DFT results

Q: What does DD-PBE0 on HSE06 geometries give for the Ge-vacancy pair (Ge_{Ga}–V_{Ga}) in alpha-gallium(III) nitride (charge -1, spin 1/2, about Cs symmetry, nucleus: Ga with 4 N at 1.92 to 1.98 Å, 1.92 Å from the atom with the most spin, mean of 2 alike) (remark: the isotropic part lacks core polarization)?
A: The A_iso(⁶⁹Ga) is -91.5 MHz and the dipolar hyperfine coupling T(⁶⁹Ga) (A∥ = A_iso + 2T) is 0.84 MHz.

Q: What does hybrid DFT (HSE06) give for a Cr substitutional on Ga in β-gallium(III) oxide (charge 0, spin 3/2, on the Ga site with 6 O at a mean 2.00 Å, about Cs symmetry, nucleus: Ga with 6 O at 1.94 to 2.09 Å, 3.04 Å from the atom with the most spin, mean of 2 alike) (remark: the isotropic part lacks core polarization)?
A: The A_iso(⁶⁹Ga) is 22.7 MHz and the dipolar hyperfine coupling T(⁶⁹Ga) (A∥ = A_iso + 2T) is 0.93 MHz.